Crystal, System, Functional, Remark, F 1s XPS binding energy referred to the vacuum level of the surface before adsorption and calibrated to a single measured peak [eV]
am-HfO₂ with a surface OH concentration of 6.7 per nm², "F atom (bonded to C; one of 3 alike) of intact adsorbed CF3COOH, at a coverage of 0.84/nm²", r2SCAN ΔSCF on r2SCAN+rVV10 geometries, "its lab check passed, but had no case like this; one small patch, and a learned potential made the glass; at best metastable, as a reacted form is lower; a bond of the surface opens", 692.56